{"formula": "LaPd₄Sn₂", "sg": "I4/mcm, tetragonal", "xc": "DFT (PBEsol)", "lowest optical phonon at the zone centre (negative if imaginary) [cm⁻¹]": 45.09}
{"formula": "TaNb₂MoS₈", "sg": "Pmm2, orthorhombic", "case": "neutral Mo-on-Nb antisite defect (site 2 of 2), periodic cell with 24 atoms", "xc": "optB88-vdW", "density of states within about 0.4 eV of the Fermi level [states/eV per atom]": 0.564}
{"formula": "InAu2Sb", "sg": "Pm", "xc": "r2SCAN meta-GGA", "density of states within about 0.4 eV of the Fermi level [states/eV per atom]": 0.382}
{"formula": "TiTaRu₄Al₂", "sg": "P4/mmm, tetragonal", "case": "neutral Al vacancy (site 2 of 2), vs. pure elements, 32 atoms/cell", "xc": "r2SCAN meta-GGA", "defect formation energy [eV]": 5.4}
{"formula": "Hf₄C₃N", "case": "(110)-oriented film, slab thickness ca. 11 Å, Miller indices {100} referred to the underlying cubic lattice", "xc": "DFT (PBEsol)", "density of states within about 0.2 eV of the Fermi level [states/eV per atom]": 0.163}
{"formula": "NbW₃S₆Se₂", "sg": "P3m1, trigonal", "case": "neutral Nb vacancy, periodic cell with 48 atoms", "xc": "optB88-vdW", "density of states within about 0.4 eV of the Fermi level [states/eV per atom]": 0.144}
{"formula": "half-Heusler TiNiGe", "case": "(110) face, 9.9 Å thick", "xc": "r2SCAN meta-GGA", "electron affinity [eV]": 4.1}
{"formula": "Cs2InCrBr6", "sg": "Fm-3m", "case": "neutral Br vacancy, 30-atom cell, from the pure elements", "xc": "r2SCAN+rVV10", "remark": "not the ground state; doubtful: it includes the strain energy of another functional's geometry", "defect formation energy [eV]": 2.1}
{"formula": "HgSn₃SbAs", "sg": "P2₁/m, monoclinic", "xc": "MACE-MPA-0 (machine-learned potential)", "lowest optical phonon at the zone centre (negative if imaginary) [cm⁻¹]": 12.42}
{"formula": "Mg2AsN3", "sg": "Cmc21", "case": "P substituting for N (next to 1 As), 1 in 24", "xc": "HSE06 hybrid DFT", "theoretical widest gap near the Fermi level [eV]": 3.505, "theoretical gap between filled and empty levels [eV]": 3.505}
{"formula": "Zn₇Se₂Te₅", "sg": "Cm, monoclinic", "case": "Sb replacing Te (site 1 of 5), 1 of 15 replaced", "xc": "HSE06 hybrid DFT", "theoretical widest gap near the Fermi level [eV]": 1.217, "theoretical gap between filled and empty levels [eV]": 0.000}
{"formula": "La₂RuIr₃", "sg": "P6₃/mmc, hexagonal", "xc": "HSE06 hybrid DFT", "density of states within about 0.4 eV of the Fermi level [states/eV per atom]": 0.538}
{"formula": "BeZnTe₂", "sg": "I4̄2d, tetragonal", "case": "(110) face, 8.3 Å thick", "xc": "WC", "electron affinity [eV]": 3.0}
{"formula": "Ca₂Cu₄GaSi₃", "sg": "P4̄m2, tetragonal", "xc": "vdW-DF-cx", "density of states within about 0.4 eV of the Fermi level [states/eV per atom]": 0.396}
{"formula": "Rh₆Zn₅B", "sg": "Immm, orthorhombic", "case": "(001) face, 18.4 Å thick", "xc": "r2SCAN+SOC", "density of states within about 0.2 eV of the Fermi level [states/eV per atom]": 0.552}
{"formula": "V₅MoFe₂", "sg": "I4/mmm, tetragonal", "xc": "r2SCAN meta-GGA", "density of states within about 0.4 eV of the Fermi level [states/eV per atom]": 0.660}
{"formula": "SrSbO₂Cl", "sg": "P2₁/m, monoclinic", "case": "(010) face, 8.3 Å thick", "xc": "r2SCAN+rVV10", "surface energy [J/m²]": 0.6}
{"formula": "MgCd3S2Se2", "sg": "R3m", "case": "(11-20) surface, 8.4 Å film", "xc": "HSE03", "electron affinity [eV]": 3.9}
{"formula": "SnSi₁₃", "sg": "Imm2, orthorhombic", "case": "B replacing Si (site 1 of 7), 1 of 26 replaced", "xc": "DFT-LDA", "remark": "doubtful: it includes the strain energy of another functional's geometry", "substitution energy [eV]": 0.8}
{"formula": "Sr₂MgIr₃Sb₄", "sg": "P4̄m2, tetragonal", "case": "neutral Sb-on-Ir antisite defect (4-fold site), periodic cell with 30 atoms", "xc": "r2SCAN meta-GGA", "density of states within about 0.4 eV of the Fermi level [states/eV per atom]": 0.371}
{"formula": "ordered CsLi₂As₀.₅Sb₀.₅", "sg": "Pmm2, orthorhombic", "case": "neutral Sb vacancy, periodic cell with 32 atoms", "xc": "r2SCAN meta-GGA", "mean outward shift of the defect site's first shell of neighbours [Å]": -0.011, "largest shift of a host atom [Å]": 0.220}
{"formula": "Co₂Pd₃Ni₄", "sg": "C2/m, monoclinic", "case": "(110) face, 10.2 Å thick", "xc": "r2SCAN meta-GGA", "mean distance to the nearest neighbour [Å]": 2.445, "distance between the film's outermost nuclei [Å]": 9.806, "shortest distance between two atoms [Å]": 2.346}
{"formula": "Ti₃Ni", "sg": "Pm3̄n, cubic", "case": "Mo replacing Ti, 1 of 24 replaced", "xc": "r2SCAN meta-GGA", "density of states within about 0.4 eV of the Fermi level [states/eV per atom]": 1.166}
{"formula": "Au₆Ag₂Zn₃", "sg": "C2/m, monoclinic", "case": "(001) face, 10.3 Å thick", "xc": "r2SCAN meta-GGA", "surface energy [J/m²]": 1.2}